| Formula | Space group | Case | Functional | Remark | Specific surface energy [J/m2] |
|---|---|---|---|---|---|
| Zr2Rh2GeTe | P-4m2 | (101) surface | PBEsol | may be polar | 1.68 |